{"formula": "ZrTi3Si2Ge2", "sg": "Pmmm", "case": "at 12 GPa", "xc": "revPBE", "density of states within about 0.2 eV of the Fermi energy [states/eV per atom]": 0.544}